DFT results

r2SCAN run on half-Heusler GdNiSb finished: mean phonon frequency = 133 cm-1, Debye temperature of the mean phonon frequency = 255 K, widest phonon gap = 0 cm-1, zero point energy = 24.7 meV/atom, isochoric specific heat at 298 K = 0.214 J/(g K)
r2SCAN run on CaYAlO4 [I4mm] finished: strongest Raman line = 552 cm-1, strongest Raman line percent of area = 33, strongest Raman line efficiency = 25 ×10⁻⁹ per cm per sr, total Raman efficiency = 76 ×10⁻⁹ per cm per sr, mean electronic permittivity = 3.82
HSE06 with spin–orbit coupling run on GeSeS [Pmm2] finished: undoped Seebeck coefficient with scattering by density of states (600 K) = -729 μV/K, undoped Seebeck coefficient with scattering by density of states (900 K) = -474 μV/K
PBEsol run on kagome Fe3Sn2 [R-3m] finished: current weighted mean free path at 300 K = 5.0 nm, currents spin polarisation towards the majority = 56 %